Crystal & Symmetry & Theory & Remark & Theoretical band-gap energy [eV] \\
\hline
NdNiBN & P4/nmm & r2SCAN+rVV10 & 4f levels left out & 0.0 \\
SrLaAlZrO$_6$ & R3 & r²SCAN & - & 4.7 \\
Rb$_2$ZnSiTe$_2$Se$_2$ & P$\bar{4}$2$_1$m & r2SCAN+rVV10 & - & 1.9 \\
yttrium chromium oxide Y$_2$CrO$_6$ & P2$_1$/m & HSE & - & 3.2 \\
CsSr4N8 & Fmmm & HSE & - & 0.0 \\
thorium molybdenum selenide ThMo$_6$Se$_8$ & R$\bar{3}$ & HSE & - & 1.2 \\
AgSO$_3$ & P321 & r2SCAN+rVV10 & - & 3.1 \\
TlCa$_6$La$_5$Ga$_{18}$O$_6$S$_{36}$ & P1 & HSE & - & 1.4 \\
Ruddlesden-Popper Sr2ZrO4 & I4/mmm & r2SCAN0 & - & 6.0 \\
CsSnAsTe & Pmn21 & HSE & - & 0.9 \\
sodium bismuth sulfide Na$_2$BiS$_2$ & P$\bar{1}$ & DD-r2SCANH with spin-orbit coupling & - & 2.0 \\
Zn$_2$GeTe$_4$ & I$\bar{4}$ & r2SCANh & - & 1.2 \\
La$_9$C$_{48}$O$_8$ & P$\bar{3}$m1 & r²SCAN & - & 0.0 \\
hafnium titanium aluminum nitride HfTi$_2$Al$_2$N$_2$ & P$\bar{3}$m1 & r²SCAN & - & 0.0 \\
LuAgSi$_2$O$_6$ & C2/c & HSE & - & 4.4 \\
Ba$_5$Ru$_2$O$_9$I$_2$ & R$\bar{3}$m & HSE & - & 2.2 \\